Simulation summary

Compound & Space group & Functional & Remark & ΔH$_{mix}$ relative to Ca$_{3}$GeO (Pm$\bar{3}$m) and Ca$_{3}$SiO (Pm$\bar{3}$m) [meV per atom] \\
\hline
ordered Ca$_{3}$Si$_{0.5}$Ge$_{0.5}$O & #225 & HSE12s & doubtful: the cell and its end members may not have kept one structure & 0.089 \\